First-principles data

tetragonal Bi$_3$FSr$_5$ (I4/mcm, no. 140), temp. 300 K by r2SCAN+rVV10 => lattice thermal conductivity along the a axis 0.70 W m-1 K-1, κ$_L$,b 0.70 W m-1 K-1, lattice thermal conductivity along the c axis 0.78 W m-1 K-1
Cd4TeSe2S (I-42m) by r2SCAN (remark: signs depend on the cell's orientation) => d$_{14}$ (SHG) -34.2 pm/V
orthorhombic S$_2$Sc$_2$Te (Immm, no. 71) by r2SCAN with spin–orbit coupling (remark: The undoped crystal's own electrons and holes change the coefficient by 10 μV/K or more up to 10¹⁸ per cm³ at 900 K, and the second set's often at heavier doping and lower temperature too. Those values hang on the gap, and on giving electrons and holes the same relaxation time. r2SCAN usually makes a gap too narrow. HSE06 gives these bands a gap of 1.43 eV) => Seebeck coefficient at zero doping and T = 600 K 278 uV/K, Seebeck coefficient at zero doping and T = 900 K 149 uV/K
orthorhombic GaO$_6$Sc$_3$ (Cmc2$_1$, no. 36) by r2SCAN => upper bound on the polarization switching barrier 164 meV atom⁻¹, polar well depth ΔE per atom (upper bound) 65.0 meV atom⁻¹, upper limit on the intrinsic ferroelectric switching field E$_{sw}$ 408 MV/cm, energy of the nonpolar reference structure relative to the polar phase 128 meV atom⁻¹
orthorhombic lithium dihydrogen phosphate (Pna2$_1$, no. 33) by r2SCAN (remark: signs depend on the cell's orientation) => d$_{33}$ (SHG) -0.29 pm/V, d$_{31}$ (SHG) -0.26 pm/V, d$_{32}$ (SHG) -0.20 pm/V
tetragonal ordered CuGa$_{0.5}$Al$_{0.5}$Te$_2$ (I$\bar{4}$, no. 82) by r2SCAN+rVV10 => closest Cu–Te contact distance 2.56 angstrom, closest Al–Te contact distance 2.63 angstrom, closest Ga–Te contact distance 2.64 angstrom
Ti2Ta2In (I4/mmm) by r2SCAN => phonon cutoff energy 31 meV
Tl2O (R-3m), holes by HSE06 with spin–orbit coupling => Seebeck coefficient α for a doping density of 1e+18/cm³ at 900 K 204 uV/K, Seebeck coefficient α for a doping density of 1e+19/cm³ at 900 K 513 uV/K, Seebeck coefficient α for a doping density of 1e+20/cm³ at 900 K 332 uV/K, Seebeck coefficient α for a doping density of 1e+21/cm³ at 900 K 154 uV/K
cubic Ni$_2$SiZn$_3$ (Fd$\bar{3}$m, no. 227) by r2SCAN => T$_c$ assuming an effective Coulomb repulsion μ* of 0.10 0.00 K, T$_c$ assuming an effective Coulomb repulsion μ* of 0.16 0.00 K
cubic Mn$_3$Se$_4$V (P$\bar{4}$3m, no. 215) by r2SCAN+U+rVV10 and HSE06 => second-order elastic constant C$_{11}$ 41.5 GPa, second-order elastic constant C$_{12}$ 16.9 GPa, second-order elastic constant C$_{13}$ 20.2 GPa, second-order elastic constant C$_{33}$ 49.8 GPa, second-order elastic constant C$_{44}$ 12.6 GPa, second-order elastic constant C$_{14}$ 0.7 GPa
rhombohedral In$_4$P$_4$SZn (R3m, no. 160), temp. 300 K by r2SCAN+rVV10 => frequency ω at which the normalized cumulative κ$_L$ reaches 50% 43 cm^-1, frequency ω at which the normalized cumulative κ$_L$ reaches 90% 84 cm^-1
rhombohedral ordered Sn$_{0.5}$Ge$_{0.5}$Te (R3m, no. 160), free carriers (electrons) by r2SCAN with spin–orbit coupling (remark: The undoped crystal's own electrons and holes change the coefficient by 10 μV/K or more up to 10²⁰ per cm³ at 300 K, up to 10²⁰ at 600 K and up to 10²⁰ at 900 K, and the second set's often at heavier doping and lower temperature too. Those values hang on the overlap, and on giving electrons and holes the same relaxation time. r2SCAN can close a real gap. HSE06 gives these bands a gap of 0.05 eV) => Seebeck coefficient α for a doping density of 1e+18/cm³ at 300 K -60 uV/K, Seebeck coefficient α for a doping density of 1e+19/cm³ at 300 K -81 uV/K, Seebeck coefficient α for a doping density of 1e+20/cm³ at 300 K -122 uV/K, Seebeck coefficient α for a doping density of 1e+21/cm³ at 300 K -41 uV/K